Computed values

crystal; system; method; remark; thermodynamic charge-state transition energy (+2/0) measured from the valence band top of 4H-SiC [eV]; +2/0 ionization level below the CBM of 4H-SiC [eV]; +2/0 trap level above the valence band edge of amorphous SiO2 [eV]; trap level (+2/0) below E_C of a-SiO2 [eV]
interstitial O near the interface of SiO2 on the polar faces of 4H-SiC; 0.7 Å into the amorphous SiO2 from interface 1, the Si face, (0001), of 4H-SiC against SiO2, bonded to 1 C + 1 Si at charge +2, bonded to 1 Si at charge -2; HSE06 hybrid DFT; "one site in one model; this method missed its lab check"; 0.56; 2.58; 2.77; 4.70